At the rev-vdW-DF2 level, RhCl3 adsorbed on Si-terminated MnP-type RhSi(011) (axes b < a < c) (remark: some starts fell apart, so it may be short-lived) shows a shortest bond from adsorbate Rh to surface Si of 2.23 Å, a shortest bond from adsorbate Rh to surface Rh of 2.72 Å, a shortest bond from adsorbate Cl to surface Rh of 2.57 Å, a shortest bond from adsorbate Cl to surface Si of 2.16 Å and a longest Rh-Cl bond length within the adsorbate of 2.73 Å.